DFT results

1. Mn-for-Ni substitution at the Σ5 (310)[001] symmetric tilt grain boundary in NiAl of CsCl type, substitutional at a Ni site 2.0 Å from the GB plane, one solute per 0.78 nm²: DFT-r2SCAN (remark: not checked against measurements) solute binding energy relative to a substitutional site in bulk NiAl, negative if bound -0.20 eV
2. Mn in place of one Mo atom 2.1 Å below the Mo(110) surface: RPBE on rescaled rev-vdW-DF2 geometries (remark: the same calculation in rev-vdW-DF2 missed its lab check on pure metals) substitution energy relative to an isolated Mn atom and bulk Mo -2.84 eV, ΔE_seg (this site minus the equivalent site at 4.4 Å depth) -0.04 eV